Calculated properties

Within HISS, a Si dangling bond (backed by two C and one N) with an added Cl near the nitrided SiO2/4H-SiC(11-20) interface (0.7 Å into the 4H-SiC from interface 1) (remark: one site in one model; the site was built around H, so may be tight; a lower structure may be missing; includes a wider rearrangement of the stack; not checked against measurements) is found to have a ΔE_rxn of passivation by atom exchange with molecular Cl2 (< 0 if exothermic, mid-gap Fermi level in 4H-SiC) of -3.65 eV and a passivation energy ΔE_pass with HCl as precursor and 1/2 H2 as by-product (negative = exothermic), E_F at midgap of 4H-SiC of -2.63 eV.